First-principles data

PET-OMat-S (machine-learned potential) run on Zr2TiV3O2 in Imm2 finished: average volume per atom = 14.9 Å3/atom
HSE06 run on AgIn5 in P4/mmm finished: average volume per atom = 24.8 Å3/atom